First-principles data

Crystal; Symmetry; Theory; Energy of formation [eV/atom]
ordered Ba₂Si₀.₅Ge₀.₅Te₄; Pm; r2SCAN; -1.26